Computed values

rSCAN gives the neutral oxygen self-interstitial (O(i)) in H2CdO2 (P-3m1) (biaxial ε∥ = -1.6%, (0001) plane in the ordered lattice's basis, cell size 45 atoms, μi at pure-element values) (remark: doubtful: it includes the strain energy of another functional's geometry) a defect formation enthalpy ΔHf of 1.25 eV. optB86b-vdW gives the neutral selenium self-interstitial (Se(i)) in zinc blende beryllium selenide (54-site supercell, μ_Se at the Se-rich limit) (remark: doubtful: it includes the strain energy of another functional's geometry) a defect formation enthalpy ΔHf of 4.80 eV. PET-OMat-S (machine-learned potential) predicts that a neutral selenium vacancy (VSe) in Mg4SeTe3 (Cm) (32 atoms per supercell, pure elements as reference) has a defect formation enthalpy ΔHf of 4.08 eV. PBE+D3(BJ) predicts that neutral antisite gallium on the indium sublattice (GaIn) in InGa3TeSe3 (P3m1) (biaxial ε∥ = -0.75%, (0001) plane in the ordered lattice's basis, cell size 32 atoms, μi at pure-element values) has a defect formation enthalpy ΔHf of -0.24 eV. DFT (PBE) gives a neutral bromine vacancy (VBr) (4-fold site) in RbAuIBr2 (P-1) (30 atoms per supercell, pure elements as reference) (remark: doubtful: it includes the strain energy of another functional's geometry) a defect formation enthalpy ΔHf of 1.46 eV. SevenNet-l3i5 (machine-learned potential) predicts that a neutral C-on-N antisite in HfZrCN (R3m) (28-atom cell, from the pure elements) has a defect formation enthalpy ΔHf of 1.78 eV. MACE-MPA-0 (machine-learned potential) gives neutral antisite selenium on the germanium sublattice (SeGe) (next to 1 Se and 2 Te) in SnGeSeTe (Pm) (32 atoms per supercell, pure elements as reference) (remark: doubtful: it includes the strain energy of another functional's geometry) a defect formation enthalpy ΔHf of 0.99 eV. DFT (PBEsol) predicts that neutral copper in an interstitial position (Cu(i)) in Zn2HgSeTe2 (P3m1) (24 atoms per supercell, pure elements as reference) has a defect formation enthalpy ΔHf of 1.79 eV. PET-MAD-S 1.6 (machine-learned potential) gives a neutral lead vacancy (VPb) in PbGe (F-43m) (32-site supercell, μ_Pb at the Pb-rich limit) a defect formation enthalpy ΔHf of 2.41 eV. RPBE gives a neutral Si vacancy in HfSiC2 (R3m) (28-atom cell, from the pure elements) (remark: doubtful: it includes the strain energy of another functional's geometry) a defect formation enthalpy ΔHf of 6.36 eV. DFT-LDA gives a neutral germanium vacancy (VGe) in B20 cobalt monogermanide (32-site supercell, μ_Ge at the Ge-rich limit) (remark: doubtful: it includes the strain energy of another functional's geometry) a defect formation enthalpy ΔHf of 2.35 eV. DFT (PBEsol) gives a neutral arsenic vacancy (VAs) in Sr2TlAsI2 (P-6m2) (biaxial ε∥ = +0.75%, (0001) plane in the ordered lattice's basis, cell size 24 atoms, μi at pure-element values) (remark: doubtful: it includes the strain energy of another functional's geometry) a defect formation enthalpy ΔHf of 1.89 eV.